Calculated properties

PBEsol+DMFT predicts that WIr2Ni (space group P4/mmm) has a theoretical band gap of 0.00 eV.
RS-DDH gives ordered NaBr<sub>0.5</sub>I<sub>0.5</sub> (space group R-3m) a theoretical band gap of 5.42 eV.
B1WC predicts that CsNaSe (cesium sodium selenide) (space group P4/nmm) (keeping the RbNaSe lattice) has a theoretical band gap of 3.32 eV.
r2SCAN+rVV10 gives intermetallic RhAg<sub>4</sub> (space group I4/m) (ε_[001] = +1.2%, uniaxial) a theoretical band gap of 0.00 eV.